| Compound | Symmetry | System | Functional | Remark | Result |
|---|---|---|---|---|---|
| intermetallic NbIrCo2 | Amm2, No. 38 | uniaxial ε_[010] = +2%, ε_⊥ = 0 | DFT (r2SCAN) | - | mean distance to the closest neighbouring atom 2.567 Å; distance from cobalt to the closest atom in its first coordination shell 2.541 Å; largest Co–ligand distance in the first coordination shell 2.911 Å |
| Sn2MnSe3S3 | Cm, No. 8 | - | rVV10 | - | average volume per atom 24 Å^3/atom |
| TaTiW2Si4C8 | Cm, No. 8 | - | PET-OMAD-S (machine-learned potential) | without LO-TO splitting | highest Γ-point phonon frequency 791 cm^-1 |
| La4InSbSe2 | P2/m | - | DFT-LDA | doubtful: it includes the strain energy of another functional's geometry | formation energy -1.4 eV/atom |
| Zr2AlO | P63/mmc | - | hybrid DFT (HSE06) | - | computed energy band gap 0.0 eV |
| Cd2SeTe | P3m1, No. 156 | - | HSE06@PBE | - | computed energy band gap 0.9 eV |
| B5PAs3Sb | R3m | +1% biaxial strain in the (0001) plane, other dimensions held | DFT (r2SCAN) | - | computed energy band gap 0.7 eV |
| Nb3Ga4 | Immm | - | DFT (PBEsol) | - | formation energy -0.2 eV/atom |
| Mn3AlB4 (manganese aluminum boride) | Pmmm, No. 47 | +2% biaxial strain in (001), no Poisson relaxation | r²SCAN+rVV10 | - | total magnetic moment per atom 0.9 Bohr magnetons per atom |
| Na3TaF8 | C2/c | +2% biaxial strain in the (100) plane | PET-OMat-S+D3(BJ) (machine-learned potential) | - | energy difference ΔE with respect to the unstrained lattice 2.143 meV/atom; avg. in-plane stress (+ = tension) 1.361 GPa |
| TiAlO3 (titanium aluminum oxide) | Pnma, No. 62 | uniaxial [010] strain of +1.5% | DFT (r2SCAN) | - | cell length a 5.167 Å; length of lattice vector b 7.207 Å; unit-cell edge length c 4.840 Å; mass density 4.527 g cm⁻³; mean distance to the closest neighbouring atom 1.916 Å; distance from titanium to the closest atom in its first coordination shell 2.038 Å |
| LiScSn2O6 (lithium scandium tin oxide) | R3, No. 146 | - | SevenNet-0+D3(BJ) (machine-learned potential) | - | average volume per atom 12 Å^3/atom |
| C12H10As2Te2 | P1 | - | rVV10 | doubtful: it relaxed to a cell whose proportions differ from the given one's by over 8% | average volume per atom 13 Å^3/atom |
| intermetallic BaNiCu2 | R-3m, No. 166 | - | DFT (r2SCAN) | - | average volume per atom 21 Å^3/atom |
| Mg2Cd2S3Se | Cmm2, No. 35 | - | WC | doubtful: it includes the strain energy of another functional's geometry | energy relative to the ordered Amm2 structure -0.752 meV/atom |
| TiMo2S2Se4 | P3m1 | - | rev-vdW-DF2 | - | reflectance (589 nm) 44.16 %; real part of the complex refractive index at 589 nm 4.495; extinction coefficient at 589 nm 1.415; real part of the complex refractive index at 193 nm 1.203; extinction coefficient at 193 nm 1.907 |
| SrCaCd4Al4N8 | P1 | - | SevenNet-0 (machine-learned potential) | - | average volume per atom 14 Å^3/atom |
| Cu2CdSiS4 | I-42m, No. 121 | - | PET-OMAD-S (machine-learned potential) | - | formation energy -0.6 eV/atom |
| Rb4HfSe4 | I-42m | - | hybrid DFT (HSE06) | - | average volume per atom 51 Å^3/atom |
| Y2HfIr3 | P4/mmm | - | LAK | - | average volume per atom 20 Å^3/atom |
| MgCrF5 (magnesium chromium fluoride) | C2/c, No. 15 | - | DFT (r2SCAN) | - | formation energy -3.4 eV/atom |
| LiCu8 | I4/mmm | - | DFT (PBEsol) | - | formation energy 0.0 eV/atom |
| intermetallic Ti3VMo4Pd4 | I4mm, No. 107 | - | hybrid DFT (HSE06) | - | D(E) averaged from about 0.4 eV below to about 0.4 eV above E_F 0.474 states/eV per atom |
| Si2H2Cl4 | P21/c, No. 14 | - | r²SCAN+rVV10 | - | mean first-shell distance ⟨R⟩ for the Si site 1.475 Å |